Crystal, Symmetry, Theory, Result
Ag2V3SeS6, "Amm2, No. 38", DFT-r2SCAN, volume 17.7 Å³/atom
SrNiPdAs2, P4/nmm, DFT-r2SCAN, nearest neighbours (Ni–As) 2.43 Å; nearest neighbours (Pd–As) 2.54 Å; nearest neighbours (Sr–Ni) 3.26 Å
C18H17N3S2, "P21, No. 4", r2SCAN+rVV10, energy of formation 0.01 eV/atom
AlB2-type U2Ti, -, DFT-r2SCAN, states at the Fermi level per eV per atom of its element (U 6d) 0.20; states at the Fermi level per eV per atom of its element (U 5f) 1.49; states at the Fermi level per eV per atom of its element (Ti 3d) 0.59